formula & system & functional & remark & NQCC C_Q for ¹⁷O [MHz] & η_Q \\
\hline
InGaZnO4 in the amorphous phase & O atom (of a hydroxyl; neighbours Zn at 1.92 Å (which has 3 O), Zn at 2.15 Å (5 O), In at 2.18 Å (7 O); H at 0.989 Å; 0.99 Å from the defect) at interstitial H (charge -1; as a hydroxyl; nearest metals Zn at 2.5 Å, Zn at 2.6 Å, In at 2.6 Å, In at 2.8 Å and Ga at 2.9 Å) & LAK on r²SCAN geometries & such values missed their lab check; a learned potential made the glass; metals trap two of the electrons, and in HSE06 such forms are almost never as stable as charge +1; includes a lasting rearrangement of the glass; the sign means little, as η is near 1 & 5.26 & 0.92 \\